DFT results

Compound & Case & Functional & Remark & Result \\
\hline
P on Si's site with added H near the interface of pseudomorphic Si0.5Ge0.5 on Si(001) & distance from interface 1 into the Si: 3.4 Å & HSE06 & one site in one model; the passivant doesn't stay bonded at the defect; its depth differs with its charge; not checked against measurements & passivation reaction energy E$_{r}$ (products minus reactants) using H$_{2}$ molecules as the reference, with the Fermi level halfway between the Si$_{0.5}$Ge$_{0.5}$ band edges 0.97 eV \\
Cu_Ga-H complex near the a-SiO$_{2}$/a-InGaZnO$_{4}$ interface & a-InGaZnO$_{4}$ side of interface 1, d = 2.8 Å & HISS & one site in one model; includes a wider rearrangement of the stack; not checked against measurements & passivation reaction energy referenced to H$_{2}$ molecules, with the Fermi level at mid-gap of amorphous InGaZnO$_{4}$ (negative = exothermic) -2.09 eV \\
near-interface V_Si decorated with H at the Si$_{4}$O$_{5}$N$_{2}$–Si(001) interface & distance from interface 1 into the Si: 1.0 Å & HISS & one site in one model; the passivant doesn't stay bonded at the defect; the defect moves or rebonds away from this site; not checked against measurements & passivation reaction energy referenced to molecular H$_{2}$ (E$_{F}$ at Si mid-gap, negative = exothermic) -1.40 eV \\
O-vacancy–H complex near the interface of SiO$_{2}$ on the basal polar faces of 4H-SiC & 5.0 Å into a-SiO$_{2}$ from interface 1 (a-SiO$_{2}$ on Si-face (0001) 4H-SiC) & HISS & one site in one model; not checked against measurements & ΔE$_{pass}$ (molecular H$_{2}$ reference, E$_{F}$ at 4H-SiC midgap, negative if exothermic) 0.06 eV \\